r²SCAN+rVV10 gives the reaction Hf-O + H2 → Hf-H + H-O of one molecule with one Hf-O bond in amorphous HfSiO4 (at one 2.07 Å bond picked as typical, with the attacked Hf bonded to 6 O, and the leaving O to 1 Si and 2 Hf at angles of 100° and 141° to the bond) (remark: a learned potential made the glass) a zero-point correction to the energy of the molecule beside the bond before it reacts (relative to the free gas and the empty glass) of 0.12 eV.
HSE06 on r²SCAN geometries gives a Ga atom (neighbours O at 1.82, 1.85, 1.86 and 1.92 Å; nearest metal Zn at 2.86 Å; 4.12 Å from the defect) at an O vacancy (charge +1; the missing O was bonded to 2 In and 1 Ga; nearest metals In at 1.7 Å, Ga at 1.9 Å, In at 2.3 Å, Ga at 3.7 Å and Ga at 3.7 Å) in amorphous InGaZnO4 (remark: not checked against measurements; a learned potential made the glass; this method's Ga and In couplings were 30 to 70% too small in two measured radicals; the isotropic part lacks core polarization; this form is never the stable one in HSE06) an isotropic ⁶⁹Ga hyperfine coupling of 59.3 MHz, a principal ⁶⁹Ga hyperfine value (smallest in size) of 56.4 MHz, a principal ⁶⁹Ga hyperfine value (middle in size) of 56.7 MHz and a principal ⁶⁹Ga hyperfine value (largest in size) of 64.9 MHz.